Simulation summary

[hybrid DFT (HSE06)] C24H20AsI [I-4, tetragonal]: calculated band gap = 3.1 eV